Calculated properties

| crystal | case | method | remark | result |
|---|---|---|---|---|
| amorphous Ga-Zn oxide (Ga:Zn = 1:5) | Ga atom (neighbours O at 1.84, 1.85 and 1.87 Å; nearest metal Zn at 2.67 Å; 2.77 Å from the defect) with the most spin in its sphere at an O vacancy holding one H (charge 0; as H on metal; the missing O was bonded to 1 Ga and 2 Zn; nearest metals Zn at 1.8 Å, Zn at 2.1 Å, Zn at 2.7 Å, Zn at 2.8 Å and Ga at 2.8 Å) | HSE06 on r²SCAN geometries | not checked against measurements; a learned potential made the glass; the structure isn't a minimum in HSE06; this method's Ga and In couplings were 30 to 70% too small in two measured radicals; the isotropic part lacks core polarization; this form is never the stable one in HSE06 | isotropic hyperfine coupling a_iso of gallium-69 1118 MHz; ⁶⁹Ga hyperfine tensor eigenvalue closest to zero 1061 MHz; principal ⁶⁹Ga HFCC (middle in magnitude) 1069 MHz; principal value of A(⁶⁹Ga) with the largest magnitude 1223 MHz |
| HCl adsorbed on Al/Co-terminated CoAl(110) | - | r²SCAN+rVV10//rev-vdW-DF2 | the same calculation in rev-vdW-DF2 missed its lab check on binding energies; the slab's lower magnetic state isn't used | ΔG_ads (harmonic approximation, 200 °C, 10 Pa) 0.68 eV; ΔG_ads (harmonic approximation, 300 °C, 10 Pa) 0.87 eV; ΔG_ads (harmonic approximation, 400 °C, 10 Pa) 1.06 eV |
| aqueous half-reaction [PtCl3(OH)(H2O)2] + 2 e⁻ ⇌ [PtCl3(OH)]²⁻ + 2 H2O | - | DLPNO-CCSD(T)/CBS//B3LYP-D4 plus ωB97M-V/SMD solvation with no outer waters and a literature proton hydration energy | the same calculation in ωB97M-V/SMD missed its lab check; the method's mean absolute error on like measurements is 0.29 V | E° vs SHE 0.86 V |
| In2O3 in the amorphous phase | O atom (of those within 4 Å) whose 1s level changes most at an O vacancy (charge +2) | HSE06 ΔSCF on r²SCAN geometries | not checked against measurements; a learned potential made the glass; without the cell's charged background, about 0.2 eV higher per unit of positive charge; some sites aren't minima in HSE06; some sites include a lasting rearrangement of the glass | mean shift in O 1s core-electron binding energy (ΔCEBE) across 16 sites, measured from the oxygen average in the defect-free film 0.34 eV; shift in O 1s core-electron binding energy (ΔCEBE) from the O average of the film without defects, minimum of 16 sites -0.57 eV; XPS binding-energy shift of O 1s from the oxygen average in the defect-free film (highest value among 16 sites) 1.10 eV; ΔEB(O 1s) relative to the O average in the defect-free film (mean of the 9 sites coordinated to 3 In) 0.10 eV; ΔEB(O 1s) relative to the O average in the defect-free film (mean of the 7 sites coordinated to 4 In) 0.64 eV |